Calculated properties

| formula | case | functional | effective coordination number of H | mean bond length of H [Å] |
|---|---|---|---|---|
| antipolar orthorhombic (Pbca) ZrO2 with La on 3.12% of the cation sites and H on 1.56% of the anion sites | stress-free, one quasi-random Zr31LaO63H cell | r2SCAN+rVV10 | 2.9 | 2.117 |